DFT results

With rVV10, we obtain for SiBr4 (I-42m) a lowest q = 0 optical phonon frequency ν_opt (minus sign if imaginary) of 42.24 1/cm.